crystal, case, functional, remark, result
(0001) face of beta-Si3N4 carrying 6.0 NH2 sites and 6.0 NH sites per nm², "band of the rock of NH2 bonded to Si (6 modes per cell) at the reacting site before the step N-H* + HfBr4 → N-HfBr3* + HBr, 1.5 nm² cell", r2SCAN+rVV10, such values missed their lab check in r2SCAN+rVV10, lowest harmonic frequency in the band 871 cm⁻¹; upper end of the band's harmonic frequency range 901 cm⁻¹; harmonic frequency (E ⊥ surface) 899 cm⁻¹; harmonic wavenumber for an electric field parallel to the surface 880 cm⁻¹
hydroxylated monoclinic HfO2(-111) with terminal and bridging OH densities of 2.3 and 2.3 nm⁻² respectively, "band of the scissor of CH2 bonded to C and Ga (2 modes per cell) at the reacting site after the step O-H* + GaEt3 → O-GaEt2* + C2H6, 1.3 nm² cell", r2SCAN+rVV10, such values missed their lab check in r2SCAN+rVV10; the product may have lower forms, lowest harmonic frequency in the band 1436 cm⁻¹; upper end of the band's harmonic frequency range 1442 cm⁻¹
(101)-oriented alpha-cristobalite SiO2 with 4.9 Q3 Si-OH surface sites per nm², "band of the rock of CH3 bonded to N (mixed with the antisymmetric N-C stretch of CH3 bonded to N; the 2nd highest in wavenumber of 3 such; 8 modes per cell) at the reacting site after the step O-H* + Mo(NMe2)4 → O-Mo(NMe2)3* + HNMe2, 1.6 nm² cell", r2SCAN+rVV10, such values missed their lab check in r2SCAN+rVV10; the product may have lower forms, lowest harmonic frequency in the band 1046 cm⁻¹; upper end of the band's harmonic frequency range 1144 cm⁻¹; harmonic frequency (E ⊥ surface) 1061 cm⁻¹; harmonic wavenumber for an electric field parallel to the surface 1069 cm⁻¹
H-terminated Si(100)-(2×1) (one H per dimer atom), "band of the antisymmetric C-H stretch of CH3 bonded to C (12 modes per cell) at the reacting site after the step Si-H* + Mo(NtBu)2(NMe2)2 → Si-Mo(NtBu)2(NMe2)* + HNMe2, 1.2 nm² cell", r2SCAN+rVV10, the product may have lower forms, lowest harmonic frequency in the band 3085 cm⁻¹; upper end of the band's harmonic frequency range 3118 cm⁻¹; harmonic frequency (E ⊥ surface) 3105 cm⁻¹; harmonic wavenumber for an electric field parallel to the surface 3098 cm⁻¹